Computed values

Al2SiO5 on GaN(0001), N atom (bonded to 1 H at 1.01 Å and 3 Ga at 1.95 to 1.96 Å; bonded to the added H; 6.4 Å into the GaN from the interface at the N face (000-1) of GaN) at interstitial H (charge +1; 5.4 Å into the GaN from the interface at the N face (000-1) of GaN) in a stack; PBEsol ΔSCF on HSE06 geometries (remark: atoms' shifts narrowly missed their lab check; one small model of the interface); ΔBE(N 1s) vs. the interior average of defect-free GaN 1.14 eV; initial-state contribution to the N 1s core-level shift relative to the mean line position inside defect-free GaN 0.76 eV; core-hole screening term in the nitrogen 1s photoemission shift from the mean line inside the GaN before the defect is introduced 0.38 eV
gaseous Ru(OOH)F4; ωB97M-V//ωB97X-D3(BJ); E(S = 1/2) − E(S = 3/2) 0.8 kJ/mol
monoclinic (P21/c) HfO2 with Y on 6.25% of the cation sites and H on 3.12% of the anion sites, stress-free, one quasi-random Hf30Y2O62H2 cell; r2SCAN+rVV10; Q_Bader(Y), mean 2.21 e; Q_Bader(Hf), mean 2.72 e; Q_Bader(O), mean -1.36 e; Q_Bader(H), mean -0.64 e
Mo(110) + 0.5 ML O (3-fold hollow, 2×1), one impact of a neutral 25 eV Ar atom, incident along the normal, on a line that passes 0.97 Å from Mo 0.1 Å below the top and 1.70 Å from Mo at the top, slab at 0 K; r2SCAN molecular dynamics (remark: one trajectory, not a mean); max. Ar depth relative to the highest host atom (positive below, negative above) -0.88 Å; closest approach d_min of the incident particle to any Mo atom 1.64 Å; closest approach d_min of the incident particle to any O atom 2.50 Å; maximum Mo recoil energy in the slab 7.89 eV; maximum O recoil energy in the slab 0.39 eV
HfO2 (P42/nmc), Mg on Hf's site; r2SCAN with HSE06 band edges (remark: the host's gap may be too narrow; the carriers probably lie mostly on the host's atoms); charge-state transition level (2+/0) referenced to the VBM 1.41 eV; charge-state transition level (2+/0) under the CBM 4.95 eV
GaN(10-10) surface with every topmost Ga capped by one NH2 and every topmost N by one H, O atom (bonded to N and Ga of the surface; accepting an H bond from N) of reacted atomic O (turned into H2NO (with NH2 from the slab, on Ga)), adsorption density 1.01 nm⁻²; HSE06 ΔSCF on r2SCAN+rVV10 geometries (remark: its lab check passed, but had no case like this; other products may be lower); O 1s binding energy (referenced to the vacuum level of the adsorbate-free surface, calibrated to one measured line) 535.74 eV
thermal ALD of NiSi on Ni/Si-terminated NiSi(111) from Ni(EtCp)2, then SiHCl3, then H2, doses: 10 Pa for 2 s then 100 Pa for 10 s then 100 Pa for 10 s, with 5 s purges; a mean-field microkinetic model on optB88-vdW//rev-vdW-DF2 (worse than guessing on published processes) (remark: this model missed its lab check; growth from the precursor alone may be false; the model has no sink for the precursor's carbon, so any that stays limits growth; no growth of NiSi; that may be false, as this functional puts deposition too far uphill; not yet steady); net per-cycle Ni growth at 200 °C 0.00 atoms/nm²; net per-cycle Si growth at 200 °C 0.00 atoms/nm²
amorphous 3:1:1 indium-gallium-zinc oxide, Zn atom (neighbours O at 1.96, 1.99, 2.04 and 2.43 Å; H at 1.60 Å; nearest metal Ga at 2.91 Å; 1.6 Å from the defect) at an O vacancy holding one H (charge -1; as H on metal; the missing O was bonded to 2 In and 2 Zn; nearest metals Zn at 1.7 Å, Zn at 1.9 Å, In at 2.4 Å, Zn at 2.5 Å and Ga at 3.2 Å); HSE06 ΔSCF on r2SCAN geometries (remark: not checked against measurements; a learned potential made the glass; it may ionize in a larger cell; metals trap two of the electrons, and in HSE06 such forms are almost never as stable as charge +1; includes a lasting rearrangement of the glass; without the cell's charged background, about 0.2 eV higher per unit of positive charge); ΔBE(Zn 2p) relative to the Zn mean in the defect-free film -0.06 eV
SiH3F adsorbate on the Si-terminated (021) surface of ZrSi2 (axis setting c < a < b); rev-vdW-DF2 (remark: this method missed its lab check); surface binding energy of the adsorbate, Eb (negative if bound) -0.49 eV; ΔEf (vs. HF(g), SiH4(g), H2(g)) -1.59 eV
amorphous 2:1:2 indium-gallium-zinc oxide, O atom (neighbours Ga at 1.93 Å (which has 4 O), In at 2.20 Å (4 O), In at 2.31 Å (6 O), In at 2.35 Å (6 O); 2.48 Å from the defect) at an O vacancy with one H 3.6 Å away (charge 0; as H on metal; the missing O was bonded to 1 In, 1 Ga and 1 Zn; the metals nearest to the vacant site are In at 1.9 Å, In at 2.0 Å, In at 2.1 Å, In at 3.3 Å and In at 3.8 Å); HSE06 on r2SCAN geometries (remark: not checked against measurements; a learned potential made the glass; this form is never the stable one in HSE06); contact hyperfine parameter for O-17 -57.9 MHz; principal ¹⁷O hyperfine coupling constant of smallest magnitude -47.4 MHz; intermediate-magnitude principal value of the ¹⁷O hyperfine tensor -47.6 MHz; principal ¹⁷O hyperfine coupling constant of largest magnitude -78.7 MHz
clean InP(110) slab, reaction SbH3(g) → SbH2* + H* (dissociative adsorption; SbH2 goes to the In atom and H to the P atom) at two bonded surface atoms (bare In and bare P), 1.47 nm² surface cell; r2SCAN+rVV10 (remark: charges from the smooth valence density); Bader charge summed over the atoms from the gas phase, transition state -0.04 e; total Bader charge of the atoms that came from the gas, with the products adsorbed -0.56 e
monoclinic ZrO2 (P21/c), Hf on Zr's site next to interstitial O, charge -2, atom: Zr with 8 O at 2.07 to 2.40 Å, 2.1 Å from the defect; HSE06 ΔSCF on r2SCAN geometries (remark: such values missed their lab check, which had only other elements); ΔEB(Zr 3d) relative to the perfect crystal -0.63 eV
Ti-N scission by H3PO4 at an oxidized Ti nitride surface (aqueous, cluster model Ti(OH)3-NH2), explicit solvation by 3 further H2O, 1 mol dm⁻³ etchant, mechanism in which the metal first coordinates the new ligand; ωB97M-V/SMD//B3LYP-D4 (remark: this method missed its lab check; the metal has fewer neighbors than in many solids, so may react far more easily than its film; the metal may hold too few waters; ωB97M-V's barriers on metals are below measured ones); free energy of activation ΔG_act (25 °C, max. rise from reactants or any prior minimum) 43.8 kJ/mol; log₁₀(k_TST/s⁻¹) per bond (25 °C, [etchant] = 1 M) 5.1
amorphous gallium-zinc oxide (1:2 Ga:Zn), O atom (bonded to 1 Ga and 2 Zn; 3.15 Å from the defect) at interstitial H (charge +1; as a hydroxyl; nearest metals Zn at 2.4 Å, Zn at 2.5 Å, Zn at 2.6 Å, Zn at 3.2 Å and Zn at 3.2 Å); HSE06 on r2SCAN geometries (remark: such values missed their lab check; a learned potential made the glass); oxygen-17 quadrupolar coupling C_Q 4.88 MHz
Sr_i in a-Si:H ([H] = 10 at.%), energetically preferred site of each cell, arithmetic mean over cells; HSE06 on r2SCAN geometries (remark: not checked against measurements; a learned potential made the glass; a charge between them is left out, as it didn't stay on the guest); charge-state transition level (2+/0) referenced to the VBM 0.76 eV
OH-terminated α-cristobalite SiO2(101) with 4.9 single Si-OH groups per nm², band of the bend of OH bonded to Hf and Si (one mode per cell) at the reacting site before the step O-HfCl3* + O → O-HfOCl2* + Cl (earlier: HfCl4 binds at O-H and loses Cl as HCl), 1.6 nm² supercell; rev-vdW-DF2 (remark: not checked against measurements); out-of-plane IR intensity per cell 110 km/mol
amorphous 4:1:1 indium-gallium-zinc oxide, In atom (bonded to 6 O; 3.60 Å from the defect) at an O vacancy (charge +2; the missing O was bonded to 3 In and 1 Ga; nearest metals Ga at 2.3 Å, In at 2.6 Å, In at 2.6 Å, In at 2.6 Å and Zn at 2.7 Å); r2SCAN (remark: not checked against measurements; a learned potential made the glass; without the cell's charged background, about 0.2 eV higher per unit of positive charge; with the core hole its sign may differ); initial-state chemical shift of the In 1s binding energy from its mean in the defect-free film -0.04 eV; initial-state ΔBE(In 1s) vs. the same atom without the defect 0.10 eV
single Re adatom on free-standing graphene containing a reconstructed V2(555-777) divacancy; r2SCAN+rVV10 (remark: this method missed its lab check); binding energy at the most stable site, relative to the free atom (positive = bound) 2.06 eV; penetration transition-state energy vs. free atom -0.18 eV; energy at the most stable site relative to bulk Re 5.90 eV; energy at the through-sheet saddle point with respect to bulk rhenium 7.78 eV; lowest-energy-site energy with respect to an adatom on the pristine monolayer -1.89 eV; ΔETS for passing through the sheet (ref. adatom on pristine sheet) -0.02 eV
wurtzite AlN with Mg on 16.7% of the cation sites and Hf on 16.7% of the cation sites, (0001) film at -2% biaxial strain, one quasi-random Al32Mg8Hf8N48 cell, lowest unconstrained path found for polarization reversal in 48 formula units; HSE06 on r2SCAN+rVV10 geometries; computed bandgap energy (at the transition state) 3.50 eV
amorphous indium-gallium oxide (1:2 In:Ga), Ga atom (bonded to 4 O at 1.81 to 1.87 Å), undefected host, quenched structure no. 6; HSE06 on r2SCAN geometries (remark: such values missed their lab check; a learned potential made the glass); C_Q (e²qQ/h) of ⁷¹Ga 17.5 MHz
otherwise hydrogen-covered silicon (110) face, band of the Si-H stretch of SiH bonded to three Si (the higher in wavenumber of 2 such; one mode per cell) at the reacting site after the step H2O(g) → OH* + H* (at two bonded surface atoms (bare Si and bare Si)), 1.3 nm² supercell; rev-vdW-DF2 (remark: not checked against measurements; the product may have lower forms); out-of-plane IR intensity per cell 9.5 km/mol
polar orthorhombic (Pca21) HfO2 with Sc on 9.38% of the cation sites and V on 9.38% of the cation sites, stress-free, one quasi-random Hf26Sc3V3O64 cell, single domain, axis 1 the long one and 3 along the polarization as counted from fluorite; r2SCAN+rVV10; C33 at fixed internal atomic coordinates 450 GPa
CH3CH2CH2* → CH3CH2CH* + H* step on a η2-CuAl(001) slab with Al/Cu termination, Miller indices referred to axes b < c < a; rev-vdW-DF2 (remark: the barrier may be too low, as DFT didn't follow the whole path); dTS(C-H), breaking bond 1.91 Å; ν_imag of the transition state (magnitude, slab frozen) 579 cm^-1; net adsorbate charge at the transition state from Bader analysis -1.16 e; zero-point energy correction to the forward activation energy -0.16 eV
4H-SiC, zinc substitutional on silicon, Si(h) site, total magnetization 1 μ_B (q = -1) and 0 μ_B (q = -2); r2SCAN (remark: from an extrapolated curve; such barriers missed their lab check, and real ones can be far lower); hole capture barrier Eb (classical, CCD, initial charge state q = -2) 1.08 eV
clean (110)-oriented In0.5Ga0.5As surface, S atom (bonded to H and C, and to Ga of the surface) of intact adsorbed EtSH, adsorption density 0.69 nm⁻²; r2SCAN ΔSCF on r2SCAN+rVV10 geometries (remark: its lab check passed, but had no case like this; the alloy is an ordered stand-in); S 2p3/2 binding energy (referenced to the vacuum level of the adsorbate-free surface, calibrated to one measured line) 168.47 eV
bixbyite In2O3 (Ia-3), fluorine-molybdenum pair (F_{i}–Mo_{In}), charge 0, spin 1, on the In site with 6 O at a mean 2.19 Å, about C1 symmetry, nucleus: In with 6 O at 2.13 to 2.22 Å, 3.35 Å from the atom with the most spin; HSE06 (remark: rough, as it's sensitive to the k-mesh; the isotropic part lacks core polarization); ¹¹⁵In isotropic hyperfine constant 81.1 MHz; anisotropic ¹¹⁵In hyperfine interaction constant b (A∥ = a + 2b) 1.18 MHz
Ge(111) with every top Ge atom bearing a single Br, etch step (*Ge)3GeBr + HCl(g) → (*Ge)2GeBrCl + *GeH (HCl breaking the Ge-Ge back bond), surface unit cell of 1.25 nm²; r2SCAN+rVV10; zero-point energy correction to the activation barrier, relative to the adsorbed state -0.06 eV; change in zero-point energy from the separated reactants to the transition state -0.04 eV; change in zero-point energy on adsorption, before reaction 0.02 eV; ΔE_ZPE for the reaction, from isolated reactants to product 0.05 eV
reaction CH3CH(CH3)OH* → CH3CH(CH3)O* + H* on Ru(0001) precovered with 2.9 TMM per nm², 1.02 nm² cell, tmm: trimethylenemethane; optB88-vdW//rev-vdW-DF2 (remark: the same calculation in rev-vdW-DF2 missed its lab check on clean surfaces' barriers; it binds differently on the clean surface); transition-state destabilization relative to the clean surface, both energies referenced to the gas (positive = less stable) 0.82 eV
amorphous 1:1:4 indium-gallium-zinc oxide, O atom (bonded to 1 In, 1 Ga and 2 Zn; 2.78 Å from the defect) at an O vacancy holding one H (charge -1; as H on metal; the missing O was bonded to 1 In and 2 Zn; nearest metals Zn at 1.6 Å, Zn at 1.8 Å, In at 1.8 Å, In at 2.8 Å and Zn at 2.8 Å); r2SCAN (remark: such values missed their lab check; a learned potential made the glass; metals trap two of the electrons, and in HSE06 such forms are almost never as stable as charge +1); oxygen-17 quadrupolar coupling C_Q 3.10 MHz; η (EFG) 0.73
amorphous gallium-zinc oxide (1:5 Ga:Zn), O atom (neighbours Ga at 1.84 Å (which has 4 O), Zn at 1.90 Å (4 O), Zn at 1.98 Å (4 O)), quenched sample no. 2, free of defects, convolved with a 1 eV broadening function, energies calibrated on the observed peak of ZnO; r2SCAN with a full core hole (remark: such values missed their lab check; a learned potential made the glass); photon energy at which the O K-edge absorption cross section first reaches 0.25 Mb 532.11 eV; intensity-weighted mean energy of the O K-edge absorption (528–548 eV) 538.36 eV; oxygen K-edge absorption peak energy (1st of 2 peaks) 537.0 eV; energy position of oxygen K-edge XANES peak 2 of 2 539.6 eV
antimony interstitial in amorphous Ru37Ta37N26, initially placed in the largest voids and relaxed, averaged over sites; r2SCAN (remark: not checked against measurements; a learned potential made the glass); heat of solution relative to bulk Sb 0.93 eV
clean TiO2(110) (rutile), ligand transfer O* + Htfac → O-H* + tfac* (tfac = trifluoroacetylacetonate), which hands tfac to a top Ti atom (originally bonded to 5 O), surface unit cell of 1.15 nm²; r2SCAN+rVV10 (remark: sensitive to the slab's thickness); d(O–Ti) of the new bond in the product 1.99 Å; d(H–O) of the new bond in the product 0.96 Å